formula	space group	case	method	nearest-neighbor distance of Si in bulk, q = +1 [angstrom]	Löwdin charge of Si in the bulk, charge state +1 [e]
AlAs	F-43m	Si on Al's site at the Al core of the 30° Shockley partial, Burgers vector 1/6⟨112⟩, line along ⟨110⟩, glide plane (111), core structure: glide set, with its core atoms paired along the line, one defect per 16.1 Å of line	DFT (r2SCAN)	2.39	0.41